Simulation summary

Q: What does DFT-PBE give for nitrogen-site carbon in rock-salt HfN (site fraction 1/16) (remark: doubtful)?
A: The substitution energy E_sub is 0.84 eV.

Task: estimate the DFT (LDA) result for Sb substituting for Cd (site 1 of 2) in MgCd2ZnO4 [P3m1] (1 in 8) (remark: doubtful: it includes the strain energy of another functional's geometry).
Answer: substitution energy E_sub 1.05 eV

Task: estimate the DFT-r2SCAN result for selenium-site arsenic in Pd1 Se2 [Pbca, #61] (site fraction 1/16) (remark: doubtful: it includes the strain energy of another functional's geometry).
Answer: substitution energy E_sub -0.30 eV

Task: estimate the PET-MAD-S 1.6 (machine-learned potential) result for calcium-site lutetium in As4 Ca1 Mg1 Zn4 [P2/m, #10] (site fraction 1/4).
Answer: substitution energy E_sub 0.35 eV

Q: What does DFT-r2SCAN give for zirconium-site yttrium (site 1 of 2) in a sheet of Hf1 S8 Ta1 Zr2 (site fraction 1/4)?
A: The substitution energy E_sub is -0.81 eV.

Q: What does DFT-PBE give for chlorine-site sulfur in Cl4 K2 Pt1 [P4/mmm, #123] (site fraction 1/16)?
A: The substitution energy E_sub is 1.93 eV.

Task: estimate the SevenNet-0 (machine-learned potential) result for sulfur-site arsenic (site 3 of 5) in S5 Se1 Zn6 [P3m1, #156] (site fraction 1/20).
Answer: substitution energy E_sub 1.94 eV

Task: estimate the rSCAN result for Mg substituting for Si (site 3 of 6) in SiGe [P1] (1 in 12) (remark: doubtful: it includes the strain energy of another functional's geometry).
Answer: substitution energy E_sub 1.81 eV

Q: What does DFT-PBE give for gallium-site zinc (next to 4 As) in Al1 As2 Ga2 N1 [Imm2, #44] (site fraction 1/10) (remark: doubtful: it includes the strain energy of another functional's geometry)?
A: The substitution energy E_sub is 0.70 eV.

Q: What does DFT-PBEsol give for nitrogen-site carbon (next to 4 Nb and 2 Ta) in ordered Ta0.5Nb0.5N [Pmm2, #25] (site fraction 1/16)?
A: The substitution energy E_sub is 1.94 eV.

Q: What does rVV10 give for sulfur-site arsenic in Hf2 S2 Se4 Zr1 [Cm, #8] (site fraction 1/6)?
A: The substitution energy E_sub is 2.47 eV.

Task: estimate the DFT-PBE result for magnesium-site gold (next to 1 S and 3 Se) in Cd4 Mg2 S5 Se1 [P3m1, #156] (site fraction 1/6).
Answer: substitution energy E_sub 3.60 eV

Q: What does DFT-r2SCAN give for cadmium-site zinc (site 4 of 5) in Cd5 Mg1 Te6 [P3m1, #156] (site fraction 1/15)?
A: The substitution energy E_sub is 0.08 eV.

Q: What does PET-OMAD-S+D3(BJ) (machine-learned potential) give for carbon-site arsenic (next to 3 Si) in ordered Ge0.5Si0.5C [P3m1, #156] (site fraction 1/18)?
A: The substitution energy E_sub is 1.24 eV.

Q: What does r2SCAN+SOC give for Sn substituting for In (site 1 of 2) in In3Ga2AlP6 [P1] (1 in 9) (remark: doubtful: it includes the strain energy of another functional's geometry)?
A: The substitution energy E_sub is 1.67 eV.

Task: estimate the DFT-PBEsol result for nitrogen-site germanium (site 2 of 4) in alpha-Si3N4 (site fraction 1/16).
Answer: substitution energy E_sub 6.78 eV

Task: estimate the WC result for selenium-site iodine in Mo3 Se2 Te6 W1 [P-6m2, #187] (site fraction 1/6) (remark: doubtful: it includes the strain energy of another functional's geometry).
Answer: substitution energy E_sub 1.07 eV

Q: What does r2SCAN+D3(BJ)-ATM give for oxygen-site nitrogen (site 1 of 2) in trirutile MgSb2O6 (site fraction 1/24)?
A: The substitution energy E_sub is 4.65 eV.

Task: estimate the MACE-MPA-0 (machine-learned potential) result for germanium-site indium in Br6 Ge2 Mg1 [P-3m1, #164] (site fraction 1/8) (remark: doubtful: it includes the strain energy of another functional's geometry).
Answer: substitution energy E_sub -0.14 eV

Q: What does DFT-PBE give for oxygen-site hydrogen (next to 3 Al and 1 Cu) in Ag1 Al2 Cu1 O4 [P-6m2, #187] (site fraction 1/16) (remark: doubtful)?
A: The substitution energy E_sub is 4.86 eV.

Task: estimate the DFT (LDA) result for potassium-site rubidium (10-fold site) in Hg1 K4 P2 [R-3m, #166] (site fraction 1/16).
Answer: substitution energy E_sub 0.09 eV

Task: estimate the DFT-PBEsol result for Mn substituting for Fe in LiFeP [P4/nmm] (1 in 8).
Answer: substitution energy E_sub 0.30 eV

Task: estimate the DFT-r2SCAN result for molybdenum-site aluminum (site 4 of 4) in Mo2 S2 Se1 Te1 [P3m1, #156] (site fraction 1/12) (remark: doubtful: it includes the strain energy of another functional's geometry).
Answer: substitution energy E_sub 2.34 eV

Task: estimate the DFT-PBEsol result for Ge substituting for Sb in In4P2AsSb [P1] (1 in 4).
Answer: substitution energy E_sub 0.69 eV

Q: What does SevenNet-l3i5 (machine-learned potential) give for germanium-site tin in MnP-type PtGe [Pnma, #62] (site fraction 1/16)?
A: The substitution energy E_sub is 0.10 eV.

Task: estimate the PET-OMat-S+D3(BJ) (machine-learned potential) result for tin-site bismuth in Hf1 S4 Sn1 [P-3m1, #164] (site fraction 1/4).
Answer: substitution energy E_sub 1.36 eV

Q: What does DFT-PBEsol give for nitrogen-site sulfur in B1 In1 N1 Sb1 [R3m, #160] (site fraction 1/7)?
A: The substitution energy E_sub is 0.18 eV.

Q: What does MACE-MPA-0 (machine-learned potential) give for Sn substituting for Si (next to 4 Al, 2 In and 3 Mg) in MgInAl2Si2 [Pmn21] (1 in 8)?
A: The substitution energy E_sub is 0.11 eV.

Q: What does optB88-vdW give for aluminum-site zinc in Al1 B2 P3 [P3m1, #156] (site fraction 1/4) (remark: doubtful: it includes the strain energy of another functional's geometry)?
A: The substitution energy E_sub is 0.67 eV.

Q: What does DFT-PBE give for tellurium-site bromine in rock-salt InTe (site fraction 1/16)?
A: The substitution energy E_sub is -0.42 eV.

Task: estimate the DFT-PBEsol result for lithium-site mercury in trigonal LiNbO3 (site fraction 1/8).
Answer: substitution energy E_sub 5.57 eV

Q: What does DFT-PBEsol give for P substituting for Si (site 3 of 5) in SiC [P3m1] (1 in 20) (remark: doubtful: it includes the strain energy of another functional's geometry)?
A: The substitution energy E_sub is 1.62 eV.